Calculated properties

| Compound | Symmetry | Case | lab value | Theory | Remark | Result |
|---|---|---|---|---|---|---|
| Ga2Te2S | Cc | neutral Ga vacancy (next to 2 S and 2 Te), 40-atom cell | - | PBE | doubtful: the moment doesn't fit the electron count, so bands are partly filled on this k-mesh | cell spin magnetic moment 0.651 Bohr magnetons; largest on-site spin moment 0.098 Bohr magnetons |
| monoclinic Al$_{2}$GeSiO$_{7}$(010) surface | Cm | film thickness 3.9 Å | - | PBEsol | - | EA 4.5 eV |
| monoclinic TaSnS$_{3}$Se | Pm | atomically thin sheet, 2 layers thick | - | PBE | - | density of electronic states g(E) within roughly 0.2 eV on either side of the Fermi level 0.389 states/eV per atom |
| monoclinic Cd$_{2}$HgZnTe$_{4}$ | C2 | - | - | PBEsol+D3(BJ) | - | average volume per atom 31 Å3/atom |
| 2H-tin(IV) sulfide | P$\bar{3}$m1 | atomically thin sheet, 4 layers thick | SnS2 (P-3m1): electron affinity 4.16 eV (single crystal, 300 K, slight surface contamination, possible band bending, XPS and IPES) | r²SCAN+D3(BJ) | - | EA 5.1 eV |
| Sr4Zr2SnPbO12 | P4/m | - | - | SCAN | doubtful: it includes the strain energy of another functional's geometry | E$_{f}$ -2.9 eV per atom |
| hexagonal TaWS$_{4}$ | P$\bar{6}$m2 | Nb-for-Ta substitution, substituted fraction x = 1/4 | - | PBE | - | density of electronic states g(E) within roughly 0.4 eV on either side of the Fermi level 0.334 states/eV per atom |
| FeSb2 | - | (010) film, about 10 Å thick, with As for the outermost Sb | - | PBE | - | average nearest-neighbor distance ⟨d$_{NN}$⟩ 2.464 Å; separation of the outermost nuclei along the surface normal 7.894 Å; first-neighbor distance from a substitutional site to the film's host atoms 2.343 Å |
| rhombohedral Mg$_{2}$CdZnO$_{4}$(11$\bar{2}$0) surface | R3m | film thickness 4.7 Å | - | PBE+D3(BJ) | - | calculated bandgap energy 1.1 eV |
| trigonal Al$_{3}$NPAs | P3m1 | - | - | r2SCAN | - | E$_{f}$ -0.6 eV per atom |
| GaBNAs | Pmn21 | - | - | PBEsol | - | average volume per atom 13 Å3/atom |
| cubic Na$_{8}$Se$_{3}$S | Pm$\bar{3}$m | - | - | PBEsol | - | average volume per atom 25 Å3/atom |